Computed values

According to r²SCAN, an In atom (bonded to 6 O; 3.31 Å from the defect) at interstitial H (charge -1; as H on metal; nearest metals Zn at 1.7 Å, In at 1.8 Å, Ga at 2.5 Å, Zn at 3.3 Å and Zn at 3.3 Å) in amorphous phase of InGaZnO4 (270 K/ps quench) (remark: such values missed their lab check, which had only other elements; a learned potential made the glass; usually not the lowest form at this charge) has a quadrupole coupling C_Q of ¹¹⁵In of -147 MHz and a field-gradient asymmetry η of 0.34.